With HSE06, we obtain for oxygen vacancy with 2 incorporated hydrogen atoms near the interface of amorphous Al2O3 on amorphous In3GaZn2O8 (5.2 Å from interface 1 on the amorphous Al2O3 side) (remark: one site in one model; shallow levels aren't counted; the passivant doesn't stay bonded at the defect) a lowest-formation-energy charge state with the Fermi level at the valence band edge of amorphous In3GaZn2O8 of 4 e and a thermodynamically stable charge state for EF at the a-In3GaZn2O8 CBM of 2 e.
Calculations on W-on-In substitutional defect near the amorphous HfO2/amorphous In3GaZn2O8 heterointerface (1.3 Å from interface 1 on the amorphous In3GaZn2O8 side) with TASK (remark: one site in one model; shallow levels aren't counted; includes a wider rearrangement of the stack) yield a lowest-formation-energy charge state with the Fermi level at the valence band edge of amorphous In3GaZn2O8 of 3 e and a thermodynamically stable charge state for EF at the a-In3GaZn2O8 CBM of 0.00 e.